Calculated properties

We ran r²SCAN+rVV10, from the optical spectrum on ZrMg2Sc3 (P4/mmm, No. 123) and found that its conduction-electron plasma energy is 3.26 eV.
We ran r2SCAN on Ni3Zr3Sb4 (I-43d, No. 220) and found that its Λ50 at 300 K (phonon BTE, r2SCAN) is 27.1 nm and its 4-phonon to total scattering rate ratio for heat-carrying modes (phonon BTE, r2SCAN, 300 K) is 5.1 %.
When the In5Zn3Ba2(1 2 0) surface (Ibam, No. 72) is calculated with r2SCAN, the surface energy γ is 0.68 J m-2.
We ran r²SCAN+rVV10, from the Fermi surface on Cs2Sb3Te6 (C2/m, No. 12) and found that its mean intraband plasma frequency is 1.87 eV.